Simulation summary

Within HSE06, YSF (yttrium fluorosulfide) (Pnma, orthorhombic) (biaxially strained by -3% in the (001) plane, cell otherwise fixed) is found to have a calculated band gap of 4.01 eV.
Experiment gives Bi2SeTe2 (R-3m) a formation enthalpy of -112 kJ/mol. Within LDA, Bi₂SeTe₂ (Immm, orthorhombic) is found to have an energy of formation of -0.17 eV per atom.
Within r²SCAN, AlMoNbW (P4mm, tetragonal) (fixed TiNbMoAl cell) is found to have a mean distance to the nearest neighbour of 2.748 Å and a mean distance from the W site to its 14 nearest neighbours of 2.939 Å.
Within HSE06, AlAs₃In₅P₃ (P3m1, trigonal) is found to have a volume of 26.1 Å³ per atom.